DFT results

Task: estimate the DFT (r2SCAN) result for orthorhombic Al3La4Si in Pmm2.
Answer: bulk elastic modulus 49 GPa